{"compound": "V10Ge7", "space_group": "P-31m", "method": "PBEsol", "D(E) averaged from about 0.4 eV below to about 0.4 eV above EF [states/eV per atom]": 0.791, "arithmetic mean of the Voigt and Reuss shear moduli [GPa]": 104.0, "modulus of elasticity (Hill average) [GPa]": 262.7, "c11 [GPa]": 344.0, "c12 [GPa]": 117.3, "c13 [GPa]": 99.57}
{"compound": "Mg3Cd3S4Te2", "space_group": "Pm", "system": "neutral Cd(Mg) defect (site 1 of 3), supercell size: 48 atoms, reference: pure elements", "method": "HSE06", "defect formation energy [eV]": 1.32}